Calculated properties

We ran PBE0-D3(BJ) on the gas-phase reaction MgCp2(OMe2) → MgCp2 + Me2O and found that its Mg-O distance to the leaving ligand in the reactant is 2.207 Å, its total Wiberg-Mayer bond order to the leaving ligand is 0.11, its relaxed force constant of the bond that breaks is 29 N/m, its Bader charge on the leaving ligand in the reactant is -0.02 e and its electronic dissociation energy to unrelaxed fragments is 60 kJ/mol.